[r²SCAN] LaYCu2O4 in No. 164, N at the O position (NO) (site 2 of 2), 1 in 16: unit-cell edge length a = 3.699 Å, c-axis lattice parameter = 11.32 Å, average distance from the dopant site to its nearest neighbor = 1.742 Å, volume change per atom = 0.286 %